DFT results

According to HSE, NiPd2Zn (Fm-3m, No. 225) has a calculated electronic band gap of 0.0 eV.
According to HSE, Zr3HfCN3 (Amm2, No. 38) (on the lattice of Zr3NbCN3) has a calculated electronic band gap of 0.0 eV.
According to DD-r²SCANH, Na2SICl3Br2 (Fmm2) has a calculated electronic band gap of 2.8 eV.
According to LDA (VWN), Ag3TiAl4 (P4/mmm, No. 123) (on the lattice of Ag3CoAl4) has a calculated electronic band gap of 0.0 eV.
According to BEEF-vdW, defect chalcopyrite mercury thiogallate has a calculated electronic band gap of 1.6 eV. When it is measured, the band gap is 2.79 eV (indirect).
At the HSE level, ordered Hf0.5Ti0.5SeTe (P3m1, No. 156) shows a calculated electronic band gap of 0.0 eV.
At the HISS level, HfCuAl5 (P4/mmm, No. 123) shows a calculated electronic band gap of 0.0 eV.
According to HSE03, CaLa2Te3 (P-3m1) (+3.6% shear strain between [0001] and [1-100]) has a calculated electronic band gap of 0.0 eV.